Crystal  System  Method  Remark  Result
the gas-phase reaction InMe2(OiPr) → InHMe2 + Me2CO  -  PBE0-D3(BJ)  not checked against measurements  reaction enthalpy at 298 K 93.9 kJ/mol; reaction entropy at 298 K and 1 bar 170 J/(mol K)
the gas-phase reaction H2 → 2 H  -  r2SCAN-D4//PBE0-D3(BJ)  not checked against measurements  reaction enthalpy at 298 K 428.2 kJ/mol
vapor-phase oxidative addition (OA) step W(CO)5 + HCl → WHCl(CO)5  -  CCSD(T)//ωB97X-D3(BJ)  the same calculation in ωB97M-V missed its lab check on transition metals' reaction enthalpies  reaction enthalpy at 298 K -111.5 kJ/mol
addition channel of the gas-phase MoO2F2 + CH4 reaction leading to Mo(CH3O)(OH)F2  -  ωB97M-V//ωB97X-D3(BJ)  not checked against measurements  reaction enthalpy at 298 K 125.5 kJ/mol; Gibbs energy of reaction at 100 °C and 1 bar 161.3 kJ/mol; Gibbs energy of reaction at 200 °C and 1 bar 171.6 kJ/mol; Gibbs energy of reaction at 300 °C and 1 bar 181.9 kJ/mol; Gibbs energy of reaction at 400 °C and 1 bar 192.1 kJ/mol
gas-phase reaction CH3CHCHN(CH3)CH3 → CH3N(CH3)CHCHCH2 + H  -  ωB97M(2)//PBE0-D3(BJ)  not checked against measurements  reaction enthalpy at 298 K 356.1 kJ/mol
gas-phase reaction Hf(NEt2)(OMe)3 → Hf(NHEt)(OMe)3 + C2H4  -  PBE0-D3(BJ)  not checked against measurements  reaction enthalpy at 298 K 90.0 kJ/mol; reaction entropy at 298 K and 1 bar 162 J/(mol K)
gas-phase reaction CH3N(CH3)CHO → CH3N(CH2)CHO + H  -  r2SCAN-D4//PBE0-D3(BJ)  not checked against measurements  reaction enthalpy at 298 K 368.7 kJ/mol
the gas-phase reaction Al(Me-amd)3 + H2O → Al(OH)(Me-amd)2 + HMe-amd  Me-amd: N,N'-dimethylacetamidinato  PBE0-D3(BJ)  not checked against measurements  reaction enthalpy at 298 K 9.1 kJ/mol; reaction entropy at 298 K and 1 bar 38 J/(mol K)
gas-phase reaction SiH2Me2 → SiMe2 + H2  -  ωB97M-V//PBE0-D3(BJ)  -  reaction enthalpy at 298 K 229.7 kJ/mol; Gibbs energy of reaction at 298 K and 1 bar 189 kJ/mol; Gibbs energy of reaction at 500 K and 1 bar 162 kJ/mol; Gibbs energy of reaction at 700 K and 1 bar 134 kJ/mol
the gas-phase reaction MoO2I2 + NH3 → MoO2I(NH2) + HI  -  ωB97M-V//PBE0-D3(BJ)  not checked against measurements  reaction enthalpy at 298 K 38.5 kJ/mol; Gibbs energy of reaction at 298 K and 1 bar 38 kJ/mol; Gibbs energy of reaction at 500 K and 1 bar 36 kJ/mol; Gibbs energy of reaction at 700 K and 1 bar 33 kJ/mol
TiF4 + HCl → TiClF3 + HF (gas-phase protonolysis)  -  PW6B95-D3(BJ)//ωB97X-D3(BJ)  the same calculation in ωB97M-V missed its lab check on transition metals' reaction enthalpies  reaction enthalpy at 298 K 26.0 kJ/mol
the gas-phase reaction Si(OMe)3(OEt) → Si(OH)(OMe)3 + C2H4  -  ωB97M-V//PBE0-D3(BJ)  not checked against measurements  reaction enthalpy at 298 K 57.1 kJ/mol; Gibbs energy of reaction at 298 K and 1 bar 8 kJ/mol; Gibbs energy of reaction at 500 K and 1 bar -27 kJ/mol; Gibbs energy of reaction at 700 K and 1 bar -63 kJ/mol
gas-phase oxidative addition Ru(CH3)Cp(CO) + NH3 → RuH(CH3)(NH2)Cp(CO)  -  PW6B95-D3(BJ)//ωB97X-D3(BJ)  the same calculation in ωB97M-V missed its lab check on transition metals' reaction enthalpies; a species has a lower, rearranged form  reaction enthalpy at 298 K 24.5 kJ/mol
gas-phase reaction MoOF4 + SiF(OH)(OSiH3)2 → Mo(OSiF(OSiH3)2)(OH)F4  second reactant: a molecular model of a silanol beside a fluoride; surface modeled: silica  PBE0-D3(BJ)//ωB97X-D3(BJ)  not checked against measurements  reaction enthalpy at 298 K 16.3 kJ/mol
gas-phase ligand exchange between MoBr4 and AlCl3 to form MoBr3Cl and AlBrCl2  -  ωB97M-V//ωB97X-D3(BJ)  not checked against measurements  reaction enthalpy at 298 K 7.6 kJ/mol; Gibbs energy of reaction at 100 °C and 1 bar -1.4 kJ/mol; Gibbs energy of reaction at 200 °C and 1 bar -3.9 kJ/mol; Gibbs energy of reaction at 300 °C and 1 bar -6.5 kJ/mol; Gibbs energy of reaction at 400 °C and 1 bar -9.0 kJ/mol
gas-phase reaction Si(CH3)3(OCH3) + SiF(OH)(OSiH3)2 → Si(CH3)3(OSiF(OSiH3)2) + CH3OH  second reactant: a molecular model of a silanol beside a fluoride; surface modeled: silica  PBE0-D3(BJ)//ωB97X-D3(BJ)  not checked against measurements  reaction enthalpy at 298 K -27.3 kJ/mol
the gas-phase reaction ZrBr4 + H2O → ZrBr3(OH) + HBr  -  r2SCAN-D4//PBE0-D3(BJ)  not checked against measurements  reaction enthalpy at 298 K 15.9 kJ/mol
the gas-phase reaction HF + Si(OH)3(Si(OH)3) → SiH(OH)3 + SiF(OH)3  second reactant: a molecular model of an oxygen vacancy, which is an Si-Si bond; surface modeled: silica  r2SCAN-D4//ωB97X-D3(BJ)  not checked against measurements  reaction enthalpy at 298 K -177.8 kJ/mol
gas-phase reaction Hf(CH3O)(MeCp)2(CH3) + SiH3NHSiH3 → Hf(N(SiH3)2)(MeCp)2(CH3) + CH3OH  second reactant: a molecular model of an imide bridge; surface modeled: silicon nitride  PW6B95-D3(BJ)//ωB97X-D3(BJ)  not checked against measurements  reaction enthalpy at 298 K 32.2 kJ/mol
gas-phase reaction SnCl2 + H2O → SnCl(OH) + HCl  -  CCSD(T)//PBE0-D3(BJ)  not checked against measurements  reaction enthalpy at 298 K 50.7 kJ/mol
gas-phase ligand exchange between MoF5 and SiH2Cl2 to form MoClF4 and SiH2ClF  -  PBE0-D3(BJ)//ωB97X-D3(BJ)  not checked against measurements  reaction enthalpy at 298 K -45.3 kJ/mol
the gas-phase reaction MoH6 + H2O → MoH5(OH) + H2  -  CCSD(T)//PBE0-D3(BJ)  not checked against measurements  reaction enthalpy at 298 K -151.9 kJ/mol
gas-phase reaction AlH(CH3)Br → Al(CH3) + HBr  -  rev-vdW-DF2//PBE0-D3(BJ)  the same calculation in ωB97M-V missed its lab check  reaction enthalpy at 298 K 257.2 kJ/mol
the gas-phase reaction NbBr5 + NH3 → NbBr4(NH2) + HBr  -  ωB97M(2)//PBE0-D3(BJ)  not checked against measurements  reaction enthalpy at 298 K 27.1 kJ/mol